{"formula": "bond scission CH3CH2I* → C2H5* + I* on Mo(110) bearing 1.1 coadsorbed toluene per nm²", "case": "periodic surface cell of 1.75 square nanometres", "xc": "rev-vdW-DF2", "remark": "this method missed its lab check on clean surfaces' barriers; the clean surface's cell may differ in width; further bonds break past the saddle", "change in transition-state energy from the clean surface, with both energies relative to the gas [eV]": -0.03}